{"formula": "the gas-phase oxidative addition Rh(C2H4)(acac) + SiH4 → RhH(C2H4)(SiH3)(acac)", "case": "acac: acetylacetonate", "xc": "ωB97X-D3(BJ)", "Hirshfeld charge q_Rh in reactant 1 [e]": 0.33, "second reactant's reacting Si–H bond length [Å]": 1.48, "Mayer bond order of the reacting Si-H bond in the second reactant": 0.96, "Si Hirshfeld charge (reactant 2) [e]": 0.29}
{"formula": "amorphous indium gallium zinc oxide with an atomic ratio of In:Ga:Zn = 2:1:1", "case": "O atom (bonded to 3 In and 1 Ga; 2.97 Å from the defect) at an O vacancy holding one H (charge +1; as H on metal; the missing O was bonded to 2 In and 1 Ga; nearest metals In at 2.1 Å, In at 2.1 Å, Ga at 2.8 Å, Zn at 3.7 Å and Ga at 3.9 Å)", "xc": "LAK on r²SCAN geometries", "remark": "such values missed their lab check; a learned potential made the glass; includes a lasting rearrangement of the glass", "¹⁷O NMR quadrupolar coupling parameter C_Q [MHz]": -3.24}
{"formula": "clean ruthenium (0001) surface", "case": "reaction Ru(cymene)(chd) → C16H21Ru* + H* (by C-H scission; Ru(cymene)(chd) = (1,3-cyclohexadiene)(p-cymene)ruthenium) at a full inhibitor layer of bis(dimethylamino)dimethylsilane (bound by SiMe2(NMe2)2 → SiC6H17N2* + ½ H2; 1.9 per nm²), A = 1.57 nm², P = 10 Pa", "xc": "transition-state theory on rev-vdW-DF2//r²SCAN+rVV10", "remark": "not checked against measurements; an unconfirmed saddle; the inhibitors move aside, over an unknown barrier; with estimated vibrations", "k_B T² d ln k/dT for the reaction from the adsorbed state at 250 °C [eV]": 1.94, "common logarithm of the forward reaction rate coefficient (per second, from the adsorbed state) at 250 °C": -6.4, "log10 of the reverse rate constant in s⁻¹ at 250 °C": 7.9, "log10 γ (γ = reaction probability per collision) at 250 °C": -20.3}
{"formula": "second intermediate of Si-O bond breaking in the aqueous etching of SiO₂ by HF (modeled with the SiF₃-OSiH₃ cluster)", "case": "3 further explicit waters, etchant at 1 mol/L, associative path; at this point: adduct", "xc": "ωB97M-V/SMD//B3LYP-D4", "Wiberg bond index of the Si–O bond to the leaving group": 0.52, "IAO charge on the central Si atom [e]": 1.99, "IAO partial charge of the leaving oxygen atom [e]": -0.97}
{"formula": "CH₃NH₂(ads) on Ni(111)", "xc": "rev-vdW-DF2", "remark": "this method missed its lab check", "adsorption energy (negative values indicate binding) [eV]": -1.15, "reaction energy to form it from the gases CH₄, NH₃ and H₂ [eV]": -0.11}
{"formula": "clean RuAl(110)", "case": "surface Al atom (bonded to 6 Ru and 3 Al, and to Cl of the adsorbate; level with the adsorbate-free surface's top heavy atom) beside reacted SiCl4 (split into Cl2Si (on Ru) and 2 × Cl (on Al and Ru)), surface coverage 1.00 nm⁻²", "xc": "RPBE ΔSCF on r²SCAN+rVV10 geometries", "remark": "its lab check passed, but had no case like this; other products may be lower", "ΔBE(Al 2p3/2) vs. the substrate peak [eV]": 0.72}
{"formula": "a-TiO₂ with an OH site density of 4.1 sites/nm²", "case": "Hf(NO3)4 adsorbed, A = 1.46 nm², P = 10 Pa", "xc": "transition-state theory on r²SCAN+rVV10", "remark": "not checked against measurements; one patch of a glass that a learned potential made", "log10 of the equilibrium fractional coverage of the molecular (non-dissociated) precursor state at 250 °C, ignoring its reactions": -0.2}
{"formula": "third intermediate in the aqueous cleavage of the Si-O bond of Si(OH)3-OH by water", "case": "3 further explicit waters, in pure water, associative path; at this point: adduct", "xc": "ωB97M-V/SMD//B3LYP-D4", "Wiberg bond index of the Si–O bond to the leaving group": 0.37, "IAO charge on the central Si atom [e]": 1.88, "IAO partial charge of the leaving oxygen atom [e]": -0.71}